low-density a-InGaZnO4 (ρ = 4.75 g/cm³), O atom (neighbours Ga at 1.92 Å (which has 4 O), In at 2.19 Å (5 O), In at 2.23 Å (5 O), Zn at 2.23 Å (4 O); 3.85 Å from the defect) at an O vacancy (charge 0; the missing O was bonded to 2 Ga and 1 Zn; nearest metals Ga at 2.1 Å, Ga at 2.4 Å, Zn at 2.6 Å, In at 3.6 Å and In at 3.6 Å) / LAK on r²SCAN geometries (remark: such values missed their lab check; a learned potential made the glass) / NQCC C_Q for ¹⁷O: 3.52 MHz / electric field gradient asymmetry parameter: 0.55
wurtzite Ga0.75Sc0.25N with Gd on 4.17% of the cation sites, stress-free, one quasi-random Ga34Sc12Gd2N48 cell / HSE06 (remark: not checked against measurements) / kt²: 8.3 %
wurtzite Al0.67Sc0.33N with Y on 8.33% of the cation sites, (0001) film at -2% biaxial strain, one quasi-random Al28Sc16Y4N48 cell / PBEsol (remark: not checked against measurements) / cell parameter a: 3.267 angstrom / c: 5.129 angstrom
non-crystalline TiO2 with 4.1 surface OH groups per square nanometer, HfCl4 adsorbed on a full inhibitor layer of ethanol (bound by EtOH + OH* → C2H5O* + H2O; 4.1 per nm²), less one molecule per cell,, 1.46 nm² cell, gas at 10 Pa / transition-state theory on ωB97M-V//r²SCAN+rVV10 (remark: not checked against measurements; one patch of a glass that a learned potential made; with estimated vibrations) / log10 of the equilibrium site occupancy (fraction of sites) by the intact molecule at 250 °C, neglecting reactions: 0.0
α-Al2O3 (No. 167), Ge_Al-Si_Al associate, charge 0, atom: Si with 6 O at 1.82 Å, part of the defect / PBEsol ΔSCF on r²SCAN geometries (remark: such values missed their lab check; the frozen core may make Si's shifts 10 to 20% too large) / Si 2p core-level shift with respect to Si_Al in the +1 charge state: -0.61 eV
polar orthorhombic (Pca21) HfO2 with Gd on 3.12% of the cation sites and F on 1.56% of the anion sites, stress-free, one quasi-random Hf31GdO63F cell / r²SCAN+rVV10 / average dynamical charge of Gd, Born (transverse): 4.03 e / average dynamical charge of Hf, Born (transverse): 5.19 e / average dynamical charge of O, Born (transverse): -2.59 e / average dynamical charge of F, Born (transverse): -1.56 e
a Si dangling bond (backed by three Si) with added F near the interface of Al2O3 on Si(001), 0.6 Å into the Si from interface 2, the lower (001) face of Si against Al2O3 / HSE06 (remark: one site in one model; the site was built around H, so may be tight; a lower structure may be missing; not checked against measurements) / E_bind (E_F at Si VBM, relative to interstitial F at 8.0 Å depth in Si, positive = bound): 2.58 eV / BE vs. interstitial F at depth 8.0 Å in Si (E_F at Si midgap, positive = bound): 3.17 eV / E_b (relative to F_i at 8.0 Å depth in Si, E_F = E_C of Si, positive if bound): 2.76 eV
amorphous SiO2 with 4.1 OH per nm², etch step (*O)3Si(OH) + HF(g) → (*O)3SiF + H2O(g) (HF replacing OH), at a site where one Si atom starts bonded to O at 1.60, O at 1.63, O at 1.64, O at 1.64 Å, 1.45 nm² cell / ωB97M-V//r²SCAN+rVV10 (remark: not checked against measurements; one patch of a glass that a learned potential made; one site of one small amorphous model; the surface is metastable, as it has a lower form) / E_ads of the reactant prior to reaction (more negative = stronger binding): -0.49 eV / reaction energy at infinite separation of both reactants and products: -0.23 eV / energy of the separated products relative to the separated reactants, at the most favourable site found: -0.29 eV / reaction energy to the adsorbed products, referenced to the separated reactants, excluding desorption: -0.56 eV / energy to desorb the gaseous product: 0.33 eV
gaseous SiH2(PMe3), name: dihydrido(trimethylphosphine)silicon / ωB97M-V//ωB97X-D3(BJ) / cation relaxation energy (E_relaxed − E_neutral geometry): -0.69 eV
gaseous MeNHNH2⁺, doublet, cation of: methylhydrazine / ωB97X-D3(BJ) / minimum bond length d_min(C–H): 1.088 angstrom / length of the longest C–H bond: 1.094 angstrom / R_C–N: 1.457 angstrom / R_N–H: 1.012 angstrom / nitrogen–nitrogen distance: 1.311 angstrom
β-Si3N4(0001) slab carrying 6.0 OH and 6.0 NH surface groups per nm², reaction O-H* + HfCp(OMe)3 → O-Hf(C5H5)(OMe)2* + MeOH (HfCp(OMe)3 = (cyclopentadienyl)trimethoxohafnium), 1.50 nm² cell / rev-vdW-DF2//r²SCAN+rVV10 (remark: not checked against measurements; the slab has a lower form) / reaction energy from the separated reactants to the adsorbed products: -1.38 eV / reaction energy including product desorption, relative to the separated reactants: -0.81 eV / ΔE_des (gaseous product): 0.57 eV
amorphous Al2O3 on an amorphous In3GaZn2O8 substrate, In atom (bonded to 6 O at 2.07 to 2.46 Å; 6.8 Å into the amorphous In3GaZn2O8 from the interface) in a stack / r²SCAN ΔSCF on HSE06 geometries (remark: atoms' shifts narrowly missed their lab check; one small model of the interface) / In 3d BE shift (reference: mean peak position inside the amorphous In3GaZn2O8 film): -0.01 eV
amorphous phase of In-Ga-Zn-O with 5:1:3 cation stoichiometry, Zn atom (bonded to 4 O at 1.97 to 2.02 Å), defect-free, quenched sample 3 / LAK on r²SCAN geometries (remark: such values missed their lab check; a learned potential made the glass; the sign means little, as η is near 1) / nuclear quadrupole coupling constant C_Q of ⁶⁷Zn: -12.5 MHz
gas-phase reaction In(SiMe3)Cl2 → InCl2 + SiMe3 / a collision-limit estimate on CCSD(T)//PBE0-D3(BJ) (remark: not checked against measurements) / upper limit of log10 k∞ (k∞ in s⁻¹) at 200 °C: -12.3 / upper limit of log10 k∞ (k∞ in s⁻¹) at 300 °C: -7.0 / upper limit of log10 k∞ (k∞ in s⁻¹) at 400 °C: -3.2
gas-phase reaction Si3H8 → Si2H6 + SiH2 / CCSD(T)//PBE0-D3(BJ) (remark: not checked against measurements) / ΔH_rxn at 298 K: 227.7 kJ mol⁻¹
splitting of a free RuBr4 molecule into neutral RuBr3 and Br fragments / B2GP-PLYP-D3(BJ)//ωB97X-D3(BJ) (remark: not checked against measurements) / D_0: 2.43 eV